DFT results

Within r²SCAN+rVV10 on rescaled rev-vdW-DF2 geometries, hydrogen interstitial in the subsurface region of Mo(100) (hydrogen overlayer of 15.1 atoms/nm² (12 per cell), most loosely bound atom at its most stable interstitial site 2.15–4.3 Å deep, others left adsorbed) (remark: the same calculation in rev-vdW-DF2 missed its lab check on pure metals) is found to have an energy relative to H on the surface of 1.14 eV.
Within rev-vdW-DF2, hydrogen interstitial in the subsurface region of Ru(101̄1) (H coverage 15.1 atoms/nm² (10 per cell), most weakly bound atom at its most stable subsurface site within 2.15 Å of the surface, the rest staying adsorbed) (remark: this method missed its lab check on pure metals) is found to have an energy relative to H on the surface of 0.86 eV.
subsurface interstitial H under the Si-terminated Mo3Si(110) surface (the most weakly bound atom of an adsorbed layer of 10.3 H atoms/nm² (7 per cell), with the others left on the surface, most stable site up to 2.15 Å deep) was studied in BEEF-vdW on rescaled rev-vdW-DF2 geometries (remark: the same calculation in rev-vdW-DF2 missed its lab check on pure metals), where its energy relative to H on the surface equals 0.68 eV.
Within r²SCAN+rVV10 on rescaled rev-vdW-DF2 geometries, subsurface interstitial H under the ferromagnetic Co(0001) surface (the most weakly bound atom of an adsorbed layer of 10.5 H atoms/nm² (5 per cell), with the others left on the surface, most stable site 2.15 to 4.3 Å deep) (remark: the same calculation in rev-vdW-DF2 missed its lab check on pure metals) is found to have an energy relative to H on the surface of 0.61 eV.